| compound | space group | method | remark | mixing enthalpy with respect to I41/a Ni2ZnO4 and I41/a Ni2CdO4 [meV/atom] |
|---|---|---|---|---|
| Ni4ZnCdO8 | I-4 | PBEsol+U | doubtful: it includes the strain energy of another functional's geometry | 14.40 |